Computed values

## KCuTe (space group P63/mmc)
r2SCAN results
formation energy: -0.70 eV/atom

## intermetallic LiBa (space group Cmcm)
PBE results
formation energy: 0.04 eV/atom